Ti-Au compound TiAu4 [I4/m, No. 87] by LAK (remark: doubtful: the average over energy may be far from the value at the Fermi level itself, and can even change the other way) -> density of states within about 0.4 eV of the Fermi level 0.688 states/eV per atom
Fr-Rb-Au compound FrRb2Au3 [P4/mmm, No. 123], neutral Fr monovacancy (VFr), 24-atom supercell, referenced to the pure elements by PET-MAD-S 1.6 (machine-learned potential) -> formation energy 1.70 eV
LaScTa2O8 (lanthanum scandium tantalum oxide) [P2, No. 3] by DFT (r2SCAN) (remark: doubtful) -> hole mass (harmonic mean over directions) 4.769 m_e
Ti4Co7Ge6 [Im-3m], Li substituting for Ti, 1 in 8 by hybrid DFT (HSE06) -> substitution energy 0.68 eV
Sc-Sn compound Sc2Sn [P4/nmm, No. 129] by MACE-MPA-0 (machine-learned potential) -> volume 24.0 Å³ per atom
Pd10Sn2TeSe3 [Amm2, No. 38] by r2SCAN+D3(BJ) -> volume 18.4 Å³ per atom
BaAgF6 (barium silver fluoride) [C2/m, No. 12], (010) slab, 3.8 Å thick film by DFT (PBEsol) -> density of states within about 0.2 eV of the Fermi level 0.351 states/eV per atom
Mo-Ru compound MoRu3 [Cmcm, No. 63] by HISS -> density of states within about 0.4 eV of the Fermi level 0.780 states/eV per atom